{"compound": "gas-phase abstraction pathway from RuCl2(CO)3 + H to RuCl(CO)3 + HCl", "method": "PW6B95-D3(BJ)//ωB97X-D3(BJ)", "remark": "the same calculation in ωB97M-V missed its lab check on transition metals' reaction enthalpies", "ΔH_rxn at 298 K [kJ mol⁻¹]": -139.9}
{"compound": "the gas-phase reaction BiH2(iPr) → BiH3 + propene", "method": "r2SCAN-D4//PBE0-D3(BJ)", "remark": "not checked against measurements", "enthalpy of reaction at 298 K [kJ mol⁻¹]": 91.0}
{"compound": "gas-phase reaction cyclo[C(CH3)(SiH3)CHCHCHCH] → cyclo[C(CH2)CHCHCHCH] + SiH4", "method": "PBE0-D3(BJ)", "remark": "not checked against measurements", "enthalpy of reaction at 298 K [kJ mol⁻¹]": 124.2, "molar reaction entropy at 298 K, 1 bar [J/(mol K)]": 142}
{"compound": "gas-phase reaction Ta(NtBu)(NMe2)3 + H2 → Ta(NtBu)H(NMe2)2 + HNMe2", "method": "PBE0-D3(BJ)", "remark": "not checked against measurements", "enthalpy of reaction at 298 K [kJ mol⁻¹]": 79.3, "ΔS of reaction at T = 298 K and p = 1 bar [J/(mol K)]": 72}
{"compound": "exchange reaction VOCl3(g) + BH3(g) → VH(O)Cl2(g) + BH2Cl(g)", "method": "r2SCAN-D4//ωB97X-D3(BJ)", "remark": "not checked against measurements", "ΔH_rxn at 298 K [kJ mol⁻¹]": 47.6}
{"compound": "gas-phase reaction Ru(C2H5)Cp(CO)2 + SiCl(OSiH3)3 → RuCpCl(CO)2 + Si(OSiH3)3(CH2CH3)", "system": "second reactant: a molecular model of a chloride; surface modeled: silica", "method": "r2SCAN-D4//ωB97X-D3(BJ)", "remark": "not checked against measurements", "ΔH_rxn at 298 K [kJ mol⁻¹]": 8.4}
{"compound": "gas-phase reaction SiEtCl3 → SiHCl3 + C2H4", "method": "ωB97M-V//PBE0-D3(BJ)", "remark": "not checked against measurements", "enthalpy of reaction at 298 K [kJ mol⁻¹]": 150.1, "Gibbs free energy change of the reaction at 298 K and 1 bar [kJ mol⁻¹]": 106, "Gibbs free energy change of the reaction at 500 K and 1 bar [kJ mol⁻¹]": 75, "Gibbs free energy change of the reaction at 700 K and 1 bar [kJ mol⁻¹]": 45}
{"compound": "gas-phase reaction TeH(NHMe) → TeH2 + HN=CH2", "method": "CCSD(T)//PBE0-D3(BJ)", "remark": "not checked against measurements", "enthalpy of reaction at 298 K [kJ mol⁻¹]": 46.2}
{"compound": "ligand-exchange channel of the gas-phase AlCl3 + SiH3N(CH3)2 reaction leading to Al(N(CH3)2)Cl2 + SiH3Cl", "method": "ωB97M-V//ωB97X-D3(BJ)", "remark": "not checked against measurements", "ΔH_rxn at 298 K [kJ mol⁻¹]": 10.7, "reaction Gibbs energy ΔrG at 100 °C and 1 bar [kJ mol⁻¹]": 15.0, "reaction Gibbs energy ΔrG at 200 °C and 1 bar [kJ mol⁻¹]": 16.3, "reaction Gibbs energy ΔrG at 300 °C and 1 bar [kJ mol⁻¹]": 17.7, "reaction Gibbs energy ΔrG at 400 °C and 1 bar [kJ mol⁻¹]": 19.1}
{"compound": "gas-phase reaction MoH2(EtCp)2 → MoH2(EtCp) + EtCp", "method": "PBE0-D3(BJ)", "remark": "not checked against measurements; a ground state's spin is unsure", "enthalpy of reaction at 298 K [kJ mol⁻¹]": 474.7, "molar reaction entropy at 298 K, 1 bar [J/(mol K)]": 261}
{"compound": "the gas-phase abstraction Ta((CH3)3CN)(N(CH3)2)3 + H → Ta(CH3C(CH2)(CH3)N)(N(CH3)2)3 + H2", "method": "ωB97M-V//ωB97X-D3(BJ)", "remark": "this method missed its lab check on transition metals' reaction enthalpies", "ΔH_rxn at 298 K [kJ mol⁻¹]": -0.7, "reaction Gibbs energy ΔrG at 100 °C and 1 bar [kJ mol⁻¹]": -14.4, "reaction Gibbs energy ΔrG at 200 °C and 1 bar [kJ mol⁻¹]": -18.3, "reaction Gibbs energy ΔrG at 300 °C and 1 bar [kJ mol⁻¹]": -22.5, "reaction Gibbs energy ΔrG at 400 °C and 1 bar [kJ mol⁻¹]": -26.7}
{"compound": "gas-phase reaction As(OtBu)3 + H2O → As(OH)(OtBu)2 + tBuOH", "method": "ωB97M(2)//PBE0-D3(BJ)", "remark": "not checked against measurements", "enthalpy of reaction at 298 K [kJ mol⁻¹]": 0.0}
{"compound": "exchange reaction TaF5(g) + TiCl4(g) → TaClF4(g) + TiCl3F(g)", "method": "PBE0-D3(BJ)//ωB97X-D3(BJ)", "remark": "not checked against measurements", "ΔH_rxn at 298 K [kJ mol⁻¹]": 6.1}
{"compound": "gas-phase reaction Al(EtCp)(CH3)2 → Al(cyclo[C(CH2)CHCHCHCH])(CH3)2 + CH3", "method": "RPBE//PBE0-D3(BJ)", "remark": "not checked against measurements", "enthalpy of reaction at 298 K [kJ mol⁻¹]": 255.1}
{"compound": "gas-phase reaction BH2I → BHI + H", "method": "r2SCAN+rVV10//PBE0-D3(BJ)", "remark": "not checked against measurements", "enthalpy of reaction at 298 K [kJ mol⁻¹]": 411.3}
{"compound": "gas-phase reaction InH2(NHMe) → InH3 + HN=CH2", "method": "ωB97M-V//PBE0-D3(BJ)", "remark": "not checked against measurements", "enthalpy of reaction at 298 K [kJ mol⁻¹]": 122.4, "Gibbs free energy change of the reaction at 298 K and 1 bar [kJ mol⁻¹]": 81, "Gibbs free energy change of the reaction at 500 K and 1 bar [kJ mol⁻¹]": 53, "Gibbs free energy change of the reaction at 700 K and 1 bar [kJ mol⁻¹]": 26}
{"compound": "gas-phase reaction InBr3 + H2O → InBr2(OH) + HBr", "method": "PBE0-D3(BJ)", "remark": "not checked against measurements", "enthalpy of reaction at 298 K [kJ mol⁻¹]": 103.8, "ΔS of reaction at T = 298 K and p = 1 bar [J/(mol K)]": 14}
{"compound": "abstraction SiH2(CH3)2(g) + OH(g) → SiH2(CH2)(CH3)(g) + H2O(g)", "method": "ωB97M-V//ωB97X-D3(BJ)", "ΔH_rxn at 298 K [kJ mol⁻¹]": -65.2, "reaction Gibbs energy ΔrG at 100 °C and 1 bar [kJ mol⁻¹]": -74.8, "reaction Gibbs energy ΔrG at 200 °C and 1 bar [kJ mol⁻¹]": -77.2, "reaction Gibbs energy ΔrG at 300 °C and 1 bar [kJ mol⁻¹]": -79.6, "reaction Gibbs energy ΔrG at 400 °C and 1 bar [kJ mol⁻¹]": -81.9}
{"compound": "abstraction ZnCl2(g) + CH3(g) → ZnCl(g) + CH3Cl(g)", "method": "PBE0-D3(BJ)//ωB97X-D3(BJ)", "ΔH_rxn at 298 K [kJ mol⁻¹]": 67.9}
{"compound": "exchange reaction ZnCl2(g) + Si2H6(g) → ZnHCl(g) + SiH3SiH2Cl(g)", "method": "CCSD(T)//ωB97X-D3(BJ)", "remark": "not checked against measurements", "ΔH_rxn at 298 K [kJ mol⁻¹]": 32.9}
{"compound": "gas-phase reaction BMe2(NHEt) → BMe2(NH2) + C2H4", "method": "ωB97M-V//PBE0-D3(BJ)", "remark": "not checked against measurements", "enthalpy of reaction at 298 K [kJ mol⁻¹]": 69.5, "Gibbs free energy change of the reaction at 298 K and 1 bar [kJ mol⁻¹]": 26, "Gibbs free energy change of the reaction at 500 K and 1 bar [kJ mol⁻¹]": -5, "Gibbs free energy change of the reaction at 700 K and 1 bar [kJ mol⁻¹]": -36}
{"compound": "gas-phase reaction Hf(CH3)2Cp2 + Si(OH)(CH3)(OSiH3)2 → Hf(OSi(CH3)(OSiH3)2)(CH3)Cp2 + CH4", "system": "second reactant: a molecular model of a silanol beside a methyl; surface modeled: a low-k organosilicate", "method": "PBE0-D3(BJ)//ωB97X-D3(BJ)", "remark": "not checked against measurements", "ΔH_rxn at 298 K [kJ mol⁻¹]": -203.3}
{"compound": "gas-phase reaction Cu(OiPr) → Cu(OH) + propene", "method": "PBE0-D3(BJ)", "remark": "not checked against measurements", "enthalpy of reaction at 298 K [kJ mol⁻¹]": 69.8, "ΔS of reaction at T = 298 K and p = 1 bar [J/(mol K)]": 170}
{"compound": "gas-phase reaction Zr(N(CH3)2)3Cp → Zr(N(CH3)2)2(CH3N)Cp + CH3", "method": "r2SCAN-D4//PBE0-D3(BJ)", "remark": "not checked against measurements", "enthalpy of reaction at 298 K [kJ mol⁻¹]": 295.0}
{"compound": "gas-phase reaction In(NMe2)3 + H2S → In(NMe2)2(SH) + HNMe2", "method": "CCSD(T)//PBE0-D3(BJ)", "remark": "not checked against measurements", "enthalpy of reaction at 298 K [kJ mol⁻¹]": -85.0}
{"compound": "gas-phase reaction WCp2H2 + H2O → WCp2H(OH) + H2", "method": "ωB97M-V//PBE0-D3(BJ)", "remark": "not checked against measurements", "enthalpy of reaction at 298 K [kJ mol⁻¹]": 33.0, "Gibbs free energy change of the reaction at 298 K and 1 bar [kJ mol⁻¹]": 42, "Gibbs free energy change of the reaction at 500 K and 1 bar [kJ mol⁻¹]": 47, "Gibbs free energy change of the reaction at 700 K and 1 bar [kJ mol⁻¹]": 51}
{"compound": "gas-phase reaction SiH3(NMe2) → SiH(NMe2) + H2", "method": "ωB97M(2)//PBE0-D3(BJ)", "enthalpy of reaction at 298 K [kJ mol⁻¹]": 147.0}
{"compound": "the gas-phase oxidative addition MoHCp(CO)2 + NH3 → MoH2(NH2)Cp(CO)2", "method": "r2SCAN-D4//ωB97X-D3(BJ)", "remark": "the same calculation in ωB97M-V missed its lab check on transition metals' reaction enthalpies; a species has a lower, rearranged form", "ΔH_rxn at 298 K [kJ mol⁻¹]": -23.6}
{"compound": "gas-phase reaction Mo(O)HBr2 → MoOBr + HBr", "method": "r2SCAN-D4//PBE0-D3(BJ)", "remark": "not checked against measurements", "enthalpy of reaction at 298 K [kJ mol⁻¹]": 269.7}
{"compound": "gas-phase reaction WO(OtBu)4 → WO(OH)(OtBu)3 + Me2C=CH2", "method": "PBE0-D3(BJ)", "remark": "not checked against measurements", "enthalpy of reaction at 298 K [kJ mol⁻¹]": 67.5, "ΔS of reaction at T = 298 K and p = 1 bar [J/(mol K)]": 204}
{"compound": "the gas-phase reaction MoF6 + Si(OH)(NH2)3 → Mo(OSi(NH2)3)F5 + HF", "system": "second reactant: a molecular model of a silanol on nitride; surface modeled: silicon nitride", "method": "PW6B95-D3(BJ)//ωB97X-D3(BJ)", "remark": "not checked against measurements", "ΔH_rxn at 298 K [kJ mol⁻¹]": -47.4}
{"compound": "silyl-transfer reaction TaF5 + SiH4 → Ta(SiH3)F4 + HF in the gas phase", "method": "r2SCAN-D4//ωB97X-D3(BJ)", "remark": "not checked against measurements", "ΔH_rxn at 298 K [kJ mol⁻¹]": 182.1}